Computed values

clean Ru(0001) surface, (1,3-cyclohexadiene)(p-cymene)ruthenium adsorbed on a full inhibitor layer of (dimethylamino)trimethylsilane (bound by SiMe3(NMe2) → SiC5H14N* + ½ H2; 1.9 per nm²), cell footprint 1.57 nm²; r²SCAN+rVV10; shortest H···H distance between the molecule and an inhibitor 2.09 Å; elevation of the precursor's Ru above the highest non-hydrogen atom of the undisturbed layer 3.4 Å; Q_Bader(adsorbate) 0.00 e